{"formula": "ZnInNO", "sg": "Pca21", "case": "neutral In vacancy, 32-atom cell", "xc": "r2SCAN", "total magnetic moment per cell [Bohr magnetons]": 3, "highest spin moment of any atom [Bohr magnetons]": 0.708}
{"formula": "magnesium boron nitride", "sg": "P6_3/mmc, No. 194", "case": "Hf(Mg) center (3-fold site), 1 in 18", "xc": "PBEsol", "remark": "doubtful", "total magnetic moment per cell [Bohr magnetons]": 0.245, "highest spin moment of any atom [Bohr magnetons]": 0.018}
{"formula": "magnesium orthosilicate", "sg": "Fddd, No. 70", "case": "In(Si) center, 1 in 4", "xc": "AM05", "total magnetic moment per cell [Bohr magnetons]": 0.999, "highest spin moment of any atom [Bohr magnetons]": 0.112}
{"formula": "Ga3P2As", "sg": "P6_3mc, No. 186", "case": "Cd(Ga) center (next to 1 As and 3 P), 1 in 24", "xc": "PBEsol", "remark": "doubtful", "total magnetic moment per cell [Bohr magnetons]": 0.487, "highest spin moment of any atom [Bohr magnetons]": 0.036}
{"formula": "Ni2VPO7", "sg": "Cm, No. 8", "case": "Vac(O)^{0} center (site 3 of 5), 33-atom cell", "xc": "PBEsol", "total magnetic moment per cell [Bohr magnetons]": 12, "highest spin moment of any atom [Bohr magnetons]": 1.556}
{"formula": "thortveitite-type scandium pyrogermanate", "case": "Re(Ge) center, 1 in 6", "xc": "r2SCAN", "total magnetic moment per cell [Bohr magnetons]": 1}
{"formula": "hexagonal perovskite Ba5Ta4O15", "case": "Ir(Ta) center (3-fold site), 1 in 4", "xc": "PBEsol+SOC", "remark": "doubtful: the moment doesn't fit the electron count, so bands are partly filled on this k-mesh", "total magnetic moment per cell [Bohr magnetons]": 1.056, "highest spin moment of any atom [Bohr magnetons]": 0.499, "largest orbital moment magnitude on any atom [Bohr magnetons]": 0.057}
{"formula": "2H-SnS2", "sg": "P-3m1", "case": "Ag substituting for Sn, 1 in 9", "xc": "optB88-vdW+U", "total magnetic moment per cell [Bohr magnetons]": 0.991, "highest spin moment of any atom [Bohr magnetons]": 0.159}
{"formula": "Y6IrO12", "sg": "R-3, No. 148", "case": "O(i)^{0} center, 38-atom cell", "xc": "PBEsol", "total magnetic moment per cell [Bohr magnetons]": 6, "highest spin moment of any atom [Bohr magnetons]": 1.281}
{"formula": "Sn2TiO4", "sg": "P4_2/mbc, No. 135", "case": "As(Sn) center, 1 in 8", "xc": "LDA", "remark": "doubtful", "total magnetic moment per cell [Bohr magnetons]": 0.434, "highest spin moment of any atom [Bohr magnetons]": 0.100}
{"formula": "LiSbS", "sg": "P2_1/m, No. 11", "case": "Bi(S) center, 1 in 8", "xc": "r2SCAN+D3(BJ)-ATM", "total magnetic moment per cell [Bohr magnetons]": 0.977, "highest spin moment of any atom [Bohr magnetons]": 0.306}
{"formula": "copper aluminate spinel", "case": "Be(Cu) center, 1 in 4", "xc": "HSE06", "total magnetic moment per cell [Bohr magnetons]": 3, "highest spin moment of any atom [Bohr magnetons]": 0.829}
{"formula": "Y2SiMoO8", "sg": "C2, No. 5", "case": "V(Y)^{0} center (site 1 of 2), 24-atom cell", "xc": "r2SCAN", "total magnetic moment per cell [Bohr magnetons]": 3, "highest spin moment of any atom [Bohr magnetons]": 0.539}
{"formula": "CdHgSSe", "sg": "Cm", "case": "As substituting for S (site 1 of 4), 1 in 8", "xc": "HSE06", "remark": "doubtful", "total magnetic moment per cell [Bohr magnetons]": 0.000, "highest spin moment of any atom [Bohr magnetons]": 0.000}
{"formula": "WMo3Se3Te5", "sg": "P3m1", "case": "Br substituting for Se (site 2 of 3), 1 in 9", "xc": "rev-vdW-DF2", "remark": "doubtful", "total magnetic moment per cell [Bohr magnetons]": 0.353, "highest spin moment of any atom [Bohr magnetons]": 0.075}
{"formula": "Ba2WO3F4", "sg": "Cc, No. 9", "case": "As(O) center (site 3 of 3), 1 in 12", "xc": "PBEsol", "total magnetic moment per cell [Bohr magnetons]": 1, "highest spin moment of any atom [Bohr magnetons]": 0.391}